Calculated properties

r²SCAN run on Pt5Ga3 [Cmmm] finished: energy of formation = -0.59 eV per atom
r²SCAN run on As16Fe7Mo [P2/m] finished: energy of formation = -0.11 eV per atom
r2SCAN+rVV10 run on In2NY6 [Fm-3m] finished: energy of formation = -0.78 eV per atom
r²SCAN run on NaTa11B4Bi2 [I-4m2] finished: energy of formation = -0.39 eV per atom
r²SCAN run on SrLaN3 [C2/m] finished: energy of formation = -0.85 eV per atom
r2SCAN+rVV10 run on CaHfN15OY14 [Pmma] finished: energy of formation = -2.11 eV per atom
r²SCAN run on W12Ru24Pd6Be6B12H [Pm], no spin finished: energy of formation = -0.21 eV per atom
r2SCAN+U run on PdTi16V7O40 [P-1] finished: energy of formation = -2.98 eV per atom